Calculated properties

PBEsol gives β-brass (CuZn) [Pm-3m, no. 221] a formation energy of -0.10 eV/atom. In the lab, it shows a formation enthalpy of -23 kJ/mol.
SevenNet-0+D3(BJ) (machine-learned potential) predicts that Hf3S4Se2 [Cm, no. 8] has a formation energy of -1.59 eV/atom.
SevenNet-l3i5 (machine-learned potential) predicts that L12 TiZn3 has a formation energy of -0.22 eV/atom.
PBEsol predicts that HfMo2N3 [P-3m1, no. 164] has a formation energy of -0.86 eV/atom.
PBE predicts that HfSnSe4 [Cmmm, no. 65] has a formation energy of -0.66 eV/atom.
SevenNet-l3i5 (machine-learned potential) predicts that La5Sn3 [P63/mcm, no. 193] has a formation energy of -0.71 eV/atom.
r2SCAN gives Pb3Sn2ZnS6 [P4mm, no. 99] a formation energy of -0.54 eV/atom.
PBEsol gives GaB2P3 [P3m1, no. 156] a formation energy of -0.19 eV/atom.
RPBE gives Pb2CoVO6 [Pmm2] (remark: doubtful: it includes the strain energy of another functional's geometry) a formation energy of -1.38 eV/atom.
PBE gives Mn3NiN (manganese nickel nitride) [Pm-3m, no. 221] (remark: doubtful) a formation energy of -0.16 eV/atom.
PBEsol predicts that ZrTa2W2C5 [Imm2, no. 44] has a formation energy of -0.39 eV/atom.
PBE predicts that Li3Sn2Bi2 [C2/m, no. 12] (remark: doubtful: it includes the strain energy of another functional's geometry) has a formation energy of -0.19 eV/atom.
PBEsol predicts that HfZrTiN3 [P3m1, no. 156] has a formation energy of -1.93 eV/atom.
r2SCAN predicts that In5As3Sb2 [R3m] (remark: doubtful: it includes the strain energy of another functional's geometry) has a formation energy of -0.30 eV/atom.
revTPSS predicts that ScGaN2 [Cm] (remark: doubtful: it includes the strain energy of another functional's geometry) has a formation energy of -1.00 eV/atom.
optB88-vdW gives WNbS2Se2 [P3m1] a formation energy of -0.94 eV/atom.